DFT results

[DFT-HSE06] ZnCu2GeTeS3 in P1, no. 1: theoretical least direct gap = 1.52 eV
[HSE06, as a correction to r2SCAN+rVV10] Al4CdAs4Se in I-4, no. 82, (312)-oriented surface: ionisation energy by HSE06 = 5.83 eV, electron affinity by HSE06 at the most stable face = 3.50 eV
[the study of a defect (r2SCAN, against HSE06's band edges)] Ca6Si2O in P21/c, no. 14, carbon interstitial: defect's formation energy in mid-gap, under the growth that favours it = 0.53 eV, interstitial's formation energy in mid-gap, from its element = 0.06 eV
[r2SCAN+rVV10] CuGeAsSe in R3m, no. 160: energy of formation = -0.18 eV per atom